Task: estimate the r²SCAN result for trigonal CeCuHP in P-3m1, trigonal.
Answer: Ce 5d orbital occupancy per atom 2.1, Ce 4f orbital occupancy per atom 1.2, Ce 4f-band center vs. E_F (occupied states) -0.33 eV, Cu 3d orbital occupancy per atom 9.7, Cu 3d-band center vs. E_F (occupied states) -3.61 eV and P 3p orbital occupancy per atom 3.9

Q: What does r²SCAN give for tetragonal CaGaPt₂Sn in P4/nmm, tetragonal?
A: The Pt 5d orbital occupancy per atom is 9.1, the Pt 5d-band center vs. E_F (occupied states) is -3.62 eV, the Ga 4s orbital occupancy per atom is 1.2, the Ga 4s-band center vs. E_F (occupied states) is -6.72 eV, the Ga 4p orbital occupancy per atom is 2.3 and the Ga 4p-band center vs. E_F (occupied states) is -3.46 eV.

Q: What does r2SCAN+rVV10 give for orthorhombic CuRb₂S₄V in Fddd, orthorhombic?
A: The Rb 4p orbital occupancy per atom is 6.0, the mean energy of the filled rubidium 4p states measured from the valence band edge is -10.52 eV, the Cu 3d orbital occupancy per atom is 9.6, the mean energy of the filled copper 3d states measured from the valence band edge is -2.17 eV, the V 3d orbital occupancy per atom is 3.8 and the mean energy of the filled vanadium 3d states measured from the valence band edge is -2.70 eV.

Task: estimate the r²SCAN result for orthorhombic CoLaRu in Imma, orthorhombic.
Answer: Ru 4d orbital occupancy per atom 7.3 and Ru 4d-band center vs. E_F (occupied states) -2.30 eV

Q: What does r²SCAN give for tetragonal Ni₂Sc₃Zn in P4/mmm, tetragonal?
A: The Sc 3d orbital occupancy per atom is 2.0, the Sc 3d-band center vs. E_F (occupied states) is -1.99 eV, the Ni 3d orbital occupancy per atom is 8.9, the Ni 3d-band center vs. E_F (occupied states) is -2.14 eV, the Zn 3d orbital occupancy per atom is 9.9 and the Zn 3d-band center vs. E_F (occupied states) is -7.25 eV.

Q: What does r²SCAN give for Pd5Pt4 in I4/mmm?
A: The Pd 4d orbital occupancy per atom is 9.2, the Pd 4d-band center vs. E_F (occupied states) is -2.65 eV, the Pt 5d orbital occupancy per atom is 8.9 and the Pt 5d-band center vs. E_F (occupied states) is -3.19 eV.

Q: What does r²SCAN give for orthorhombic C₂Ni₃Ta₆V₃ in Imm2, orthorhombic?
A: The C 2p orbital occupancy per atom is 3.3 and the C 2p-band center vs. E_F (occupied states) is -4.66 eV.

Task: estimate the r²SCAN result for trigonal AlGeW in P3₂12, trigonal.
Answer: W 5d orbital occupancy per atom 5.3, W 5d-band center vs. E_F (occupied states) -2.63 eV, Al 3p orbital occupancy per atom 2.1, Al 3p-band center vs. E_F (occupied states) -4.64 eV, Ge 4s orbital occupancy per atom 1.2 and Ge 4s-band center vs. E_F (occupied states) -9.28 eV

Q: What does r2SCAN+rVV10 give for rhombohedral La₃Na₃Te₈Zr in R-3m, rhombohedral?
A: The Te 5p orbital occupancy per atom is 4.7 and the mean energy of the filled tellurium 5p states measured from the valence band edge is -1.55 eV.

Q: What does r²SCAN give for hexagonal Al₃PdSi₂Sr₃ in P-62m, hexagonal?
A: The Pd 4d orbital occupancy per atom is 9.4, the Pd 4d-band center vs. E_F (occupied states) is -3.11 eV, the Al 3p orbital occupancy per atom is 2.4, the Al 3p-band center vs. E_F (occupied states) is -2.59 eV, the Si 3p orbital occupancy per atom is 3.5 and the Si 3p-band center vs. E_F (occupied states) is -1.75 eV.

Task: estimate the r²SCAN result for trigonal Ga₂O₇Rb₂Sb₂ in P-3m1, trigonal.
Answer: Sb 5s orbital occupancy per atom 1.4, mean energy of the filled antimony 5s states measured from the valence band edge -5.68 eV, Sb 5p orbital occupancy per atom 1.6, mean energy of the filled antimony 5p states measured from the valence band edge -2.65 eV, O 2p orbital occupancy per atom 5.0 and mean energy of the filled oxygen 2p states measured from the valence band edge -1.97 eV

Task: estimate the r2SCAN+rVV10 result for rhombohedral Ag₄Br₉Rb₃ in R-3m, rhombohedral.
Answer: Rb 4p orbital occupancy per atom 6.0, Rb 4p-band center vs. E_F (occupied states) -10.48 eV, Ag 4d orbital occupancy per atom 9.8, Ag 4d-band center vs. E_F (occupied states) -3.26 eV, Br 4p orbital occupancy per atom 5.6 and Br 4p-band center vs. E_F (occupied states) -2.43 eV

Task: estimate the r²SCAN result for tetragonal Ba₃Ge₁₆Rh₄ in I4/mmm, tetragonal.
Answer: Ge 4p orbital occupancy per atom 2.7 and Ge 4p-band center vs. E_F (occupied states) -3.40 eV

Task: estimate the r2SCAN+U result for triclinic CoFe₂O₂₄P₆V₃ in P1, triclinic.
Answer: Co 3d orbital occupancy per atom 7.1, mean energy of the filled cobalt 3d states measured from the valence band edge -2.19 eV, Fe 3d orbital occupancy per atom 6.1, mean energy of the filled iron 3d states measured from the valence band edge -3.59 eV, V 3d orbital occupancy per atom 2.9 and mean energy of the filled vanadium 3d states measured from the valence band edge -4.22 eV

Q: What does r²SCAN give for tetragonal AsCu₂La₂O₂S in P4mm, tetragonal?
A: The As 4s orbital occupancy per atom is 1.7, the As 4s-band center vs. E_F (occupied states) is -10.94 eV, the As 4p orbital occupancy per atom is 4.0, the As 4p-band center vs. E_F (occupied states) is -2.69 eV, the O 2p orbital occupancy per atom is 4.6 and the O 2p-band center vs. E_F (occupied states) is -3.52 eV.

Q: What does r²SCAN give for Li15Nb16O48 in R3?
A: The Nb 4d orbital occupancy per atom is 2.5, the Nb 4d-band center vs. E_F (occupied states) is -3.31 eV, the O 2p orbital occupancy per atom is 4.9 and the O 2p-band center vs. E_F (occupied states) is -1.88 eV.

Task: estimate the r²SCAN result for tetragonal Ca₂GaNRu in P4/mmm, tetragonal.
Answer: N 2p orbital occupancy per atom 4.3 and N 2p-band center vs. E_F (occupied states) -4.69 eV

Q: What does r²SCAN give for hexagonal C₂GeV₄Zn in P-6m2, hexagonal?
A: The V 3d orbital occupancy per atom is 3.9, the V 3d-band center vs. E_F (occupied states) is -2.63 eV, the Zn 3d orbital occupancy per atom is 9.9, the Zn 3d-band center vs. E_F (occupied states) is -6.98 eV, the Ge 4s orbital occupancy per atom is 1.4 and the Ge 4s-band center vs. E_F (occupied states) is -9.28 eV.

Q: What does r²SCAN give for rhombohedral Ga₈InZn₆ in R-3, rhombohedral?
A: The Ga 4s orbital occupancy per atom is 1.3, the Ga 4s-band center vs. E_F (occupied states) is -6.08 eV, the Ga 4p orbital occupancy per atom is 2.4 and the Ga 4p-band center vs. E_F (occupied states) is -4.04 eV.

Q: What does r²SCAN give for orthorhombic F₇In₂Tl in Cmmm, orthorhombic?
A: The Tl 6s orbital occupancy per atom is 1.9, the mean energy of the filled thallium 6s states measured from the valence band edge is -1.34 eV, the Tl 6p orbital occupancy per atom is 0.3, the mean energy of the filled thallium 6p states measured from the valence band edge is -2.83 eV, the In 5s orbital occupancy per atom is 0.4 and the mean energy of the filled indium 5s states measured from the valence band edge is -5.51 eV.

Task: estimate the r²SCAN result for V6AuAs in Pm-3.
Answer: V 3d orbital occupancy per atom 4.0, V 3d-band center vs. E_F (occupied states) -1.59 eV, Au 5d orbital occupancy per atom 9.4, Au 5d-band center vs. E_F (occupied states) -5.96 eV, As 4s orbital occupancy per atom 1.6 and As 4s-band center vs. E_F (occupied states) -12.56 eV

Task: estimate the r²SCAN result for tetragonal AlLaO₄Sr in I4mm, tetragonal.
Answer: La 5d orbital occupancy per atom 1.2, mean energy of the filled lanthanum 5d states measured from the valence band edge -2.17 eV, La 4f orbital occupancy per atom 0.2, mean energy of the filled lanthanum 4f states measured from the valence band edge -1.38 eV, Al 3p orbital occupancy per atom 0.6 and mean energy of the filled aluminum 3p states measured from the valence band edge -3.46 eV

Q: What does r²SCAN give for Y6RhP2S3 in C2/m?
A: The Y 4d orbital occupancy per atom is 2.0, the Rh 4d orbital occupancy per atom is 8.5, the Rh 4d-band center vs. E_F (occupied states) is -2.52 eV, the P 3p orbital occupancy per atom is 4.0, the P 3p-band center vs. E_F (occupied states) is -3.23 eV and the S 3p orbital occupancy per atom is 4.7.

Task: estimate the r²SCAN result for cubic InIrPdZr in F-43m, cubic.
Answer: In 5s orbital occupancy per atom 1.1, In 5s-band center vs. E_F (occupied states) -6.79 eV, In 5p orbital occupancy per atom 2.3 and In 5p-band center vs. E_F (occupied states) -3.67 eV

Q: What does r2SCAN+U give for TlNpO2(CO3) in P63/mmc?
A: The Tl 6s orbital occupancy per atom is 1.9, the mean energy of the filled thallium 6s states measured from the valence band edge is -3.43 eV, the Tl 6p orbital occupancy per atom is 0.4, the mean energy of the filled thallium 6p states measured from the valence band edge is -4.01 eV, the Np 6d orbital occupancy per atom is 1.6 and the mean energy of the filled neptunium 6d states measured from the valence band edge is -4.38 eV.

Q: What does r²SCAN give for orthorhombic CdNiTh in Cmcm, orthorhombic?
A: The Cd 4d orbital occupancy per atom is 9.9 and the Cd 4d-band center vs. E_F (occupied states) is -9.18 eV.

Task: estimate the r2SCAN+U result for rhombohedral INa₃Ni₃O₈ in R-3m, rhombohedral.
Answer: Ni 3d orbital occupancy per atom 8.2, mean energy of the filled nickel 3d states measured from the valence band edge -3.13 eV, I 5p orbital occupancy per atom 1.4, mean energy of the filled iodine 5p states measured from the valence band edge -7.81 eV, O 2p orbital occupancy per atom 5.1 and mean energy of the filled oxygen 2p states measured from the valence band edge -3.58 eV

Task: estimate the r²SCAN result for cubic Dy₄Ge₆Rh₇ in Im-3m, cubic.
Answer: Dy 5d orbital occupancy per atom 2.1, Dy 5d-band center vs. E_F (occupied states) -3.09 eV, Rh 4d orbital occupancy per atom 8.3, Rh 4d-band center vs. E_F (occupied states) -2.69 eV, Ge 4s orbital occupancy per atom 1.3 and Ge 4s-band center vs. E_F (occupied states) -9.11 eV

Task: estimate the r²SCAN result for Sc4CSe2 in Cmmm.
Answer: Sc 3d orbital occupancy per atom 1.9, Sc 3d-band center vs. E_F (occupied states) -2.51 eV, C 2p orbital occupancy per atom 3.5, C 2p-band center vs. E_F (occupied states) -2.72 eV, Se 4p orbital occupancy per atom 4.7 and Se 4p-band center vs. E_F (occupied states) -5.03 eV

Q: What does r2SCAN+rVV10 give for rhombohedral ordered Sr₀.₅Ca₀.₅AgCl₃ in R3, rhombohedral?
A: The Ag 4d orbital occupancy per atom is 9.9, the mean energy of the filled silver 4d states measured from the valence band edge is -1.85 eV, the Cl 3p orbital occupancy per atom is 5.7 and the mean energy of the filled chlorine 3p states measured from the valence band edge is -2.87 eV.

Q: What does r2SCAN+U give for Ra3CoNb2O9 in P-3m1?
A: The Co 3d orbital occupancy per atom is 7.2, the mean energy of the filled cobalt 3d states measured from the valence band edge is -2.55 eV, the Nb 4d orbital occupancy per atom is 2.6, the mean energy of the filled niobium 4d states measured from the valence band edge is -3.36 eV, the O 2p orbital occupancy per atom is 5.1 and the mean energy of the filled oxygen 2p states measured from the valence band edge is -2.01 eV.

Q: What does r²SCAN give for rhombohedral Au₄P₁₀Sn in R3m, rhombohedral?
A: The P 3p orbital occupancy per atom is 3.5 and the P 3p-band center vs. E_F (occupied states) is -5.09 eV.